First-principles data

| crystal | space group | system | method | shear modulus [GPa] | Young's modulus [GPa] |
|---|---|---|---|---|---|
| tetragonal PdTlPb | P4/mbm, #127 | spin-restricted | r²SCAN+rVV10 | 25 | 68 |